Computed values

Q: What does PBEsol on r²SCAN geometries give for the model's 2 Al atoms bonded to three Mo and three O in the amorphous Al2O3 in a stack of a-Al2O3 between molybdenum (110) contacts (remark: atoms' shifts narrowly missed their lab check; one small model of the interface; the stack has a lower, rebuilt form; the shift's zero is unsure by a few tenths of an eV; the frozen core made Al's shifts 12% off in test molecules)?
A: The mean Al 2p initial-state CLS with respect to the average line position 3–5.5 Å from the metal in a-Al2O3 is -0.07 eV, the minimum initial-state Al 2p core-level shift relative to the mean line in amorphous Al2O3 3 to 5.5 Å from the metal is -0.15 eV and the upper end of the range of initial-state Al 2p XPS shifts relative to the mean line 3 to 5.5 Å away from the metal in amorphous Al2O3 is 0.02 eV.